DFT results

We ran r2SCAN+rVV10 on NaSbF₄ [P2₁/c] and found that its hydrostatic pressure coefficient of the energy gap is -254 meV/GPa, its theoretical band gap volume deformation potential is 4.70 eV, its theoretical volume deformation potential of the minimum direct band gap is 5.51 eV and its bulk modulus of elasticity is 18.5 GPa.